TaN [P-6m2], H bound to the Ta vacancy
functional: r2SCAN+rVV10 on rescaled r2SCAN geometries
remark: not checked against measurements
log10 of the vacancy concentration per host atom required to trap 50% of the H at 100 °C: -19.1
log10 of the vacancy concentration per host atom required to trap 50% of the H at 400 °C: -10.9
log10 of the vacancy concentration per host atom required to trap 50% of the H at 800 °C: -7.1

WC [P-6m2], H bound to the C vacancy
functional: PBEsol on rescaled r2SCAN geometries
remark: not checked against measurements
log10 of the vacancy concentration per host atom required to trap 50% of the H at 100 °C: -8.0
log10 of the vacancy concentration per host atom required to trap 50% of the H at 400 °C: -4.8
log10 of the vacancy concentration per host atom required to trap 50% of the H at 800 °C: -3.3

TiC [Fm-3m], H trapped at a vacancy of Ti
functional: RPBE on rescaled r2SCAN geometries
remark: not checked against measurements; the lone vacancy reconstructs, with host C displaced off the lattice sites
log10 of the vacancy concentration per host atom required to trap 50% of the H at 100 °C: -23.7
log10 of the vacancy concentration per host atom required to trap 50% of the H at 400 °C: -13.1
log10 of the vacancy concentration per host atom required to trap 50% of the H at 800 °C: -8.3

VN [P-6m2], H bound to the V vacancy
functional: r²SCAN
remark: not checked against measurements
log10 of the vacancy concentration per host atom required to trap 50% of the H at 100 °C: -8.3
log10 of the vacancy concentration per host atom required to trap 50% of the H at 400 °C: -5.1
log10 of the vacancy concentration per host atom required to trap 50% of the H at 800 °C: -3.7

NiSi [Pnma], H bound to the Si vacancy
functional: r²SCAN
remark: not checked against measurements
log10 of the vacancy concentration per host atom required to trap 50% of the H at 100 °C: -17.6
log10 of the vacancy concentration per host atom required to trap 50% of the H at 400 °C: -9.9
log10 of the vacancy concentration per host atom required to trap 50% of the H at 800 °C: -6.3

RuSi [Pm-3m], H bound to the Si vacancy
functional: r2SCAN+rVV10 on rescaled r2SCAN geometries
remark: not checked against measurements
log10 of the vacancy concentration per host atom required to trap 50% of the H at 100 °C: -18.4
log10 of the vacancy concentration per host atom required to trap 50% of the H at 400 °C: -10.4
log10 of the vacancy concentration per host atom required to trap 50% of the H at 800 °C: -6.8

V2N [P-31m], H bound to the V vacancy
functional: r²SCAN
remark: not checked against measurements
log10 of the vacancy concentration per host atom required to trap 50% of the H at 100 °C: -3.6
log10 of the vacancy concentration per host atom required to trap 50% of the H at 400 °C: -2.4
log10 of the vacancy concentration per host atom required to trap 50% of the H at 800 °C: -1.8

TaC [Fm-3m], H bound to the Ta vacancy
functional: RPBE on rescaled r2SCAN geometries
remark: not checked against measurements
log10 of the vacancy concentration per host atom required to trap 50% of the H at 100 °C: -25.1
log10 of the vacancy concentration per host atom required to trap 50% of the H at 400 °C: -14.2
log10 of the vacancy concentration per host atom required to trap 50% of the H at 800 °C: -9.2

AlTi2N [P6_3/mmc], H bound to the N vacancy
functional: r2SCAN+rVV10 on rescaled r2SCAN geometries
remark: not checked against measurements
log10 of the vacancy concentration per host atom required to trap 50% of the H at 100 °C: -13.5
log10 of the vacancy concentration per host atom required to trap 50% of the H at 400 °C: -7.5
log10 of the vacancy concentration per host atom required to trap 50% of the H at 800 °C: -4.8

Ti2CN [I4_1/amd], H bound to the C vacancy
functional: r²SCAN
remark: not checked against measurements; the lone vacancy reconstructs, with one N atom moved from its own site to a site of C
log10 of the vacancy concentration per host atom required to trap 50% of the H at 100 °C: -31.2
log10 of the vacancy concentration per host atom required to trap 50% of the H at 400 °C: -17.3
log10 of the vacancy concentration per host atom required to trap 50% of the H at 800 °C: -11.0

NbN [P-6m2], H trapped at a vacancy of N
functional: r2SCAN+rVV10 on rescaled r2SCAN geometries
remark: not checked against measurements
log10 of the vacancy concentration per host atom required to trap 50% of the H at 100 °C: -9.2
log10 of the vacancy concentration per host atom required to trap 50% of the H at 400 °C: -5.4
log10 of the vacancy concentration per host atom required to trap 50% of the H at 800 °C: -3.7

Hf [P63/mmc], H trapped at a vacancy
functional: RPBE on rescaled r2SCAN geometries
remark: not checked against measurements
log10 of the vacancy concentration per host atom required to trap 50% of the H at 100 °C: -6.7
log10 of the vacancy concentration per host atom required to trap 50% of the H at 400 °C: -3.8
log10 of the vacancy concentration per host atom required to trap 50% of the H at 800 °C: -2.5

RuAl [Pm-3m], H trapped at a vacancy of Ru
functional: r2SCAN+rVV10 on rescaled r2SCAN geometries
remark: not checked against measurements
log10 of the vacancy concentration per host atom required to trap 50% of the H at 100 °C: -8.4
log10 of the vacancy concentration per host atom required to trap 50% of the H at 400 °C: -4.8
log10 of the vacancy concentration per host atom required to trap 50% of the H at 800 °C: -3.2

Zr [P63/mmc], H trapped at a vacancy
functional: r²SCAN
remark: not checked against measurements
log10 of the vacancy concentration per host atom required to trap 50% of the H at 100 °C: -4.5
log10 of the vacancy concentration per host atom required to trap 50% of the H at 400 °C: -2.7
log10 of the vacancy concentration per host atom required to trap 50% of the H at 800 °C: -1.8

IrSi [Pnma], H bound to the Ir vacancy
functional: PBEsol on rescaled r2SCAN geometries
remark: not checked against measurements
log10 of the vacancy concentration per host atom required to trap 50% of the H at 100 °C: -6.8
log10 of the vacancy concentration per host atom required to trap 50% of the H at 400 °C: -3.7
log10 of the vacancy concentration per host atom required to trap 50% of the H at 800 °C: -2.2

Fe [Im-3m], bound vacancy–hydrogen pair, ferromagnetic state
functional: r2SCAN on rescaled RPBE geometries
remark: not checked against measurements; this functional tends to overestimate metals' moments
log10 of the vacancy concentration per host atom required to trap 50% of the H at 100 °C: -7.4
log10 of the vacancy concentration per host atom required to trap 50% of the H at 400 °C: -4.4
log10 of the vacancy concentration per host atom required to trap 50% of the H at 800 °C: -3.0

NbAl3 [I4/mmm], H trapped at a vacancy of Nb
functional: RPBE on rescaled r2SCAN geometries
remark: not checked against measurements
log10 of the vacancy concentration per host atom required to trap 50% of the H at 100 °C: -4.3
log10 of the vacancy concentration per host atom required to trap 50% of the H at 400 °C: -2.7
log10 of the vacancy concentration per host atom required to trap 50% of the H at 800 °C: -2.0

NiAl [Pm-3m], H trapped at a vacancy of Al
functional: RPBE on rescaled r2SCAN geometries
remark: not checked against measurements; the lone vacancy reconstructs, with one Ni atom moved from its own site to a site of Al
log10 of the vacancy concentration per host atom required to trap 50% of the H at 100 °C: -8.5
log10 of the vacancy concentration per host atom required to trap 50% of the H at 400 °C: -4.7
log10 of the vacancy concentration per host atom required to trap 50% of the H at 800 °C: -3.0

Nb2N [P-31m], H trapped at a vacancy of N, the lowest of the inequivalent N sites
functional: r2SCAN+rVV10 on rescaled r2SCAN geometries
remark: not checked against measurements
log10 of the vacancy concentration per host atom required to trap 50% of the H at 100 °C: -8.8
log10 of the vacancy concentration per host atom required to trap 50% of the H at 400 °C: -5.1
log10 of the vacancy concentration per host atom required to trap 50% of the H at 800 °C: -3.4

Pd2Si [P-62m], H bound to the Si vacancy, lowest in energy of the symmetry-distinct Si sites
functional: r2SCAN+rVV10 on rescaled r2SCAN geometries
remark: not checked against measurements
log10 of the vacancy concentration per host atom required to trap 50% of the H at 100 °C: -11.3
log10 of the vacancy concentration per host atom required to trap 50% of the H at 400 °C: -6.4
log10 of the vacancy concentration per host atom required to trap 50% of the H at 800 °C: -4.1

Os [P6_3/mmc], bound vacancy–hydrogen pair
functional: RPBE on rescaled r2SCAN geometries
remark: not checked against measurements
log10 of the vacancy concentration per host atom required to trap 50% of the H at 100 °C: -12.3
log10 of the vacancy concentration per host atom required to trap 50% of the H at 400 °C: -7.0
log10 of the vacancy concentration per host atom required to trap 50% of the H at 800 °C: -4.5

HfC [Fm-3m], H trapped at a vacancy of Hf
functional: r2SCAN+rVV10 on rescaled r2SCAN geometries
remark: not checked against measurements; the lone vacancy reconstructs, with host C displaced off the lattice sites
log10 of the vacancy concentration per host atom required to trap 50% of the H at 100 °C: -29.7
log10 of the vacancy concentration per host atom required to trap 50% of the H at 400 °C: -16.4
log10 of the vacancy concentration per host atom required to trap 50% of the H at 800 °C: -10.3

AlSc [Pm-3m], H bound to the Sc vacancy
functional: r2SCAN+rVV10 on rescaled r2SCAN geometries
remark: not checked against measurements
log10 of the vacancy concentration per host atom required to trap 50% of the H at 100 °C: -2.0
log10 of the vacancy concentration per host atom required to trap 50% of the H at 400 °C: -1.5
log10 of the vacancy concentration per host atom required to trap 50% of the H at 800 °C: -1.2

VC [Fm-3m], H bound to the C vacancy
functional: RPBE on rescaled r2SCAN geometries
remark: not checked against measurements; run without spin, though r2SCAN would give the crystal moments
log10 of the vacancy concentration per host atom required to trap 50% of the H at 100 °C: -23.4
log10 of the vacancy concentration per host atom required to trap 50% of the H at 400 °C: -12.9
log10 of the vacancy concentration per host atom required to trap 50% of the H at 800 °C: -8.1

Ni2Si [Pnma], H bound to the Si vacancy
functional: PBEsol on rescaled r2SCAN geometries
remark: not checked against measurements
log10 of the vacancy concentration per host atom required to trap 50% of the H at 100 °C: -15.4
log10 of the vacancy concentration per host atom required to trap 50% of the H at 400 °C: -8.7
log10 of the vacancy concentration per host atom required to trap 50% of the H at 800 °C: -5.5

Mo3Si [Pm-3n], H trapped at a vacancy of Mo
functional: r2SCAN+rVV10 on rescaled r2SCAN geometries
remark: not checked against measurements
log10 of the vacancy concentration per host atom required to trap 50% of the H at 100 °C: -15.8
log10 of the vacancy concentration per host atom required to trap 50% of the H at 400 °C: -8.9
log10 of the vacancy concentration per host atom required to trap 50% of the H at 800 °C: -5.6

WN [Pm-3m], H trapped at a vacancy of W
functional: r2SCAN+rVV10 on rescaled r2SCAN geometries
remark: not checked against measurements
log10 of the vacancy concentration per host atom required to trap 50% of the H at 100 °C: -11.2
log10 of the vacancy concentration per host atom required to trap 50% of the H at 400 °C: -6.8
log10 of the vacancy concentration per host atom required to trap 50% of the H at 800 °C: -4.8

NbC [Fm-3m], H trapped at a vacancy of Nb
functional: RPBE on rescaled r2SCAN geometries
remark: not checked against measurements
log10 of the vacancy concentration per host atom required to trap 50% of the H at 100 °C: -26.2
log10 of the vacancy concentration per host atom required to trap 50% of the H at 400 °C: -14.8
log10 of the vacancy concentration per host atom required to trap 50% of the H at 800 °C: -9.5

IrO2 [P42/mnm], H trapped at a vacancy of O
functional: RPBE on rescaled r2SCAN geometries
remark: not checked against measurements
log10 of the vacancy concentration per host atom required to trap 50% of the H at 100 °C: -11.6
log10 of the vacancy concentration per host atom required to trap 50% of the H at 400 °C: -6.5
log10 of the vacancy concentration per host atom required to trap 50% of the H at 800 °C: -4.2

Ta2AlC [P63/mmc], H trapped at a vacancy of Ta
functional: RPBE on rescaled r2SCAN geometries
remark: not checked against measurements
log10 of the vacancy concentration per host atom required to trap 50% of the H at 100 °C: -5.0
log10 of the vacancy concentration per host atom required to trap 50% of the H at 400 °C: -3.0
log10 of the vacancy concentration per host atom required to trap 50% of the H at 800 °C: -2.0

Al2Pt [Fm-3m], H bound to the Pt vacancy
functional: r2SCAN+rVV10 on rescaled r2SCAN geometries
remark: not checked against measurements
log10 of the vacancy concentration per host atom required to trap 50% of the H at 100 °C: -9.1
log10 of the vacancy concentration per host atom required to trap 50% of the H at 400 °C: -5.3
log10 of the vacancy concentration per host atom required to trap 50% of the H at 800 °C: -3.5

ScAl3 [Pm-3m], H bound to the Sc vacancy
functional: RPBE on rescaled r2SCAN geometries
remark: not checked against measurements
log10 of the vacancy concentration per host atom required to trap 50% of the H at 100 °C: -3.0
log10 of the vacancy concentration per host atom required to trap 50% of the H at 400 °C: -2.0
log10 of the vacancy concentration per host atom required to trap 50% of the H at 800 °C: -1.5